Task: estimate the MACE-MPA-0 (machine-learned potential) result for ZrGeO4 (zirconium germanate) (P4/nbm).
Answer: lowest Γ-point phonon frequency excluding acoustic modes (imaginary reported as negative) 140.8 cm^-1

Q: What does bond-order (force field) give for wurtzite cadmium selenide ((11-20)-plane biaxial strain: -0.8%)?
A: The lowest Γ-point phonon frequency excluding acoustic modes (imaginary reported as negative) is 59.94 cm^-1.

Q: What does PBEsol give for rock-salt hafnium carbide ((001)-plane biaxial strain: +1%)?
A: The lowest Γ-point phonon frequency excluding acoustic modes (imaginary reported as negative) is 420.8 cm^-1.

Task: estimate the r2SCAN result for a sheet of ordered MoTe1.5S0.5.
Answer: lowest Γ-point phonon frequency excluding acoustic modes (imaginary reported as negative) 87.63 cm^-1

Task: estimate the SevenNet-l3i5 (machine-learned potential) result for Ca2ZrSnO6 (Amm2).
Answer: lowest Γ-point phonon frequency excluding acoustic modes (imaginary reported as negative) -154.8 cm^-1

Q: What does AM05 give for PbCdSSe (R3m) (at the lattice parameters of MgPbSSe)?
A: The lowest Γ-point phonon frequency excluding acoustic modes (imaginary reported as negative) is 72.31 cm^-1.

Q: What does PBE give for HfSrC4 (C2/m)?
A: The lowest Γ-point phonon frequency excluding acoustic modes (imaginary reported as negative) is 83.13 cm^-1.

Q: What does SevenNet-0 (machine-learned potential) give for ordered W0.5Mo0.5O2 (Pnc2) (remark: doubtful: it relaxed to a cell whose proportions differ from the given one's by over 8%)?
A: The lowest Γ-point phonon frequency excluding acoustic modes (imaginary reported as negative) is 90.88 cm^-1.

Q: What does PBE give for K2SbNbO6 (Fm-3m)?
A: The lowest Γ-point phonon frequency excluding acoustic modes (imaginary reported as negative) is 146.2 cm^-1, the ε_∞ (isotropic average) is 4.923, the long-wavelength index of refraction (isotropic average) is 2.219 and the Δn (n_e − n_o) is 0.000.

Task: estimate the PBE result for BaCaBi (I4/mmm).
Answer: lowest Γ-point phonon frequency excluding acoustic modes (imaginary reported as negative) 20.05 cm^-1

Task: estimate the MACE-MPA-0 (machine-learned potential) result for V3WO8 (Cmmm).
Answer: lowest Γ-point phonon frequency excluding acoustic modes (imaginary reported as negative) -306.0 cm^-1

Q: What does PBEsol give for TiSi (titanium monosilicide) (Cmmm)?
A: The lowest Γ-point phonon frequency excluding acoustic modes (imaginary reported as negative) is 149.8 cm^-1.

Q: What does r2SCAN give for ordered PbZr0.5Ti0.5O3 (Pmm2) (+1% equibiaxial strain in (001), other strain components zero)?
A: The lowest Γ-point phonon frequency excluding acoustic modes (imaginary reported as negative) is -42.84 cm^-1.

Task: estimate the PBE+D3(BJ) result for Al4Te2SeS (P3m1).
Answer: lowest Γ-point phonon frequency excluding acoustic modes (imaginary reported as negative) 22.85 cm^-1

Task: estimate the PBEsol+D3 result for ordered GaP0.5As0.5 (P3m1) (shear strain of +4.5% between the [11-20] and [1-100] directions).
Answer: lowest Γ-point phonon frequency excluding acoustic modes (imaginary reported as negative) 57.41 cm^-1

Task: estimate the PBE result for CdSnNSb (P3m1).
Answer: lowest Γ-point phonon frequency excluding acoustic modes (imaginary reported as negative) 47.57 cm^-1

Q: What does PET-MAD-S 1.6 (machine-learned potential) give for CaF2-type platinum dialuminide?
A: The lowest Γ-point phonon frequency excluding acoustic modes (imaginary reported as negative) is 231.7 cm^-1.

Task: estimate the PBE result for tetragonal molybdenum disilicide (under uniaxial strain of +2.4% in the [001] direction, other dimensions fixed).
Answer: lowest Γ-point phonon frequency excluding acoustic modes (imaginary reported as negative) 259.7 cm^-1

Task: estimate the MACE-MPA-0 (machine-learned potential) result for TiGeO4 (F-43m).
Answer: lowest Γ-point phonon frequency excluding acoustic modes (imaginary reported as negative) -73.66 cm^-1

Task: estimate the PET-MAD-S 1.6 (machine-learned potential) result for WC-type tantalum arsenide.
Answer: lowest Γ-point phonon frequency excluding acoustic modes (imaginary reported as negative) 236.6 cm^-1

Q: What does PBEsol give for ordered NaMg0.5Zn0.5As (P-4m2)?
A: The lowest Γ-point phonon frequency excluding acoustic modes (imaginary reported as negative) is 98.69 cm^-1.

Q: What does Buckingham (force field) give for TiO2 (P3221) (+0.8% biaxial strain in the (0001) plane)?
A: The lowest Γ-point phonon frequency excluding acoustic modes (imaginary reported as negative) is 57.64 cm^-1.

Q: What does rVV10 give for FeBN2 (P-6m2)?
A: The lowest Γ-point phonon frequency excluding acoustic modes (imaginary reported as negative) is -428.9 cm^-1.

Task: estimate the GFN1-xTB (tight binding) result for 4H-Cu (P63/mmc).
Answer: lowest Γ-point phonon frequency excluding acoustic modes (imaginary reported as negative) 48.19 cm^-1

Task: estimate the PBEsol result for Fe3Sn (Fm-3m).
Answer: lowest Γ-point phonon frequency excluding acoustic modes (imaginary reported as negative) 178.5 cm^-1

Q: What does MACE-MPA-0 (machine-learned potential) give for SnCdS2 (P4/mmm)?
A: The lowest Γ-point phonon frequency excluding acoustic modes (imaginary reported as negative) is 26.87 cm^-1.

Task: estimate the MACE-MPA-0 (machine-learned potential) result for Ag5NS4Cl2 (Amm2).
Answer: lowest Γ-point phonon frequency excluding acoustic modes (imaginary reported as negative) 31.74 cm^-1

Task: estimate the PET-OMat-S (machine-learned potential) result for LaCrAsS (P4/nmm).
Answer: lowest Γ-point phonon frequency excluding acoustic modes (imaginary reported as negative) 38.58 cm^-1

Q: What does Stillinger-Weber (force field) give for Zn7SSe6 (Imm2)?
A: The lowest Γ-point phonon frequency excluding acoustic modes (imaginary reported as negative) is 49.35 cm^-1.

Task: estimate the MACE-MPA-0 (machine-learned potential) result for ordered AlAs0.75P0.25 (P-43m).
Answer: lowest Γ-point phonon frequency excluding acoustic modes (imaginary reported as negative) 104.7 cm^-1

Q: What does PBEsol give for Ga2InLuO6 (P-3m1)?
A: The lowest Γ-point phonon frequency excluding acoustic modes (imaginary reported as negative) is 77.92 cm^-1, the ε_∞ (isotropic average) is 4.362, the long-wavelength index of refraction (isotropic average) is 2.089 and the Δn (n_e − n_o) is -0.005.

Task: estimate the PBEsol result for Na4Mg2SeS3 (Fmm2) (+4.5% uniaxial strain along [010]).
Answer: lowest Γ-point phonon frequency excluding acoustic modes (imaginary reported as negative) 96.49 cm^-1, ε_∞ (isotropic average) 3.631 and long-wavelength index of refraction (isotropic average) 1.905